- manganese zinc carbide (Mn3ZnC) [Pm-3m, cubic]: HSE06 net spin moment 2.20 μ_B/atom [experiment: saturation moment per atom 0.948 μB (perovskite, printed per Mn atom)]
- gamma-caesium tin bromide: PBEsol average volume per atom 35.8 A^3/atom